Computed values

- 6-atom Sb cluster on clean Si(100), p(2×2) asymmetric-dimer reconstruction, non-reacted adsorption configuration: rev-vdW-DF2 (remark: the same calculation in r2SCAN+rVV10 missed its lab check) energy of the heaped or upright form less the flat-lying form 0.56 eV
- Pd cluster with 6 atoms on θ-TaN(0001), the next N sites being fully occupied by NH, non-reacted adsorption configuration: r2SCAN+rVV10 (remark: this method missed its lab check; a lower flat form between the capping groups may have been missed; a larger cell may hold a lower, longer shape; the program warned about an electronic state; the slab's magnetism may be an artefact; an idealized termination) energy of the heaped or upright form less the flat-lying form -1.84 eV
- cluster of 3 Mo atoms on the bare monoclinic WO$_{3}$(001) surface, non-reacted adsorption configuration: r2SCAN+rVV10 (remark: this method missed its lab check; may include a change of the surface itself; an atom lies within the surface; rests on an intact structure that is metastable against reacting with the surface) energy of the heaped or upright form less the flat-lying form -0.29 eV
- a 4-atom Pt cluster on bare rutile TiO2(110), unreacted with the surface: HSE06+D3(BJ)//r2SCAN+rVV10 (remark: the same calculation in r2SCAN+rVV10 missed its lab check; depends on the slab's thickness) energy of the heaped or upright form less the flat-lying form -0.08 eV
- Ag_6 on clean RuO$_{2}$(110), non-reacted adsorption configuration: r2SCAN+rVV10 (remark: this method missed its lab check; the slab's magnetism may be an artefact) energy of the heaped or upright form less the flat-lying form 0.38 eV
- a 3-atom W cluster on α-cristobalite SiO2(101) with 4.9 Si-H per nm², unreacted with the surface: r2SCAN+rVV10 (remark: this method missed its lab check; rests on an intact structure that is metastable against reacting with the surface) energy of the heaped or upright form less the flat-lying form 0.16 eV
- Sn_4 cluster adsorbed on a freestanding MoS$_{2}$ monolayer with a top-side S vacancy concentration of 1/16, non-reacted adsorption configuration: HSE06+D3(BJ)//r2SCAN+rVV10 (remark: the same calculation in r2SCAN+rVV10 missed its lab check; the flat form isn't level) energy of the heaped or upright form less the flat-lying form 0.33 eV
- Pd5 cluster adsorbed on monolayer MoSe$_{2}$, non-reacted adsorption configuration: rev-vdW-DF2 (remark: the same calculation in r2SCAN+rVV10 missed its lab check) energy of the heaped or upright form less the flat-lying form -0.25 eV